DFT (PBEsol) run on InB2As3 (I-4m2) finished: average DOS within approximately ±0.2 eV of the Fermi level = 0.048 states/eV per atom
HSE06 hybrid DFT run on SnMg2S3O (Cm, monoclinic) finished: compression modulus = 49 GPa